Computed values

| Compound | Space group | System | Functional | Remark | Result |
|---|---|---|---|---|---|
| Sn2S3 | P21/m | sheet, 2 layers | r²SCAN+rVV10 | - | mean distance to the closest neighbouring atom 2.581 angstrom; out-of-plane distance between the outermost atoms 9.836 angstrom; mean spacing of neighbouring layers 6.169 angstrom |
| Ca₂AuCu₃Ge₄ | P4̄m2 | neutral missing calcium atom, 30-atom cell, chemical potentials of the pure elements | HSE06 hybrid DFT | doubtful: it includes the strain energy of another functional's geometry | energy of formation 3.61 eV |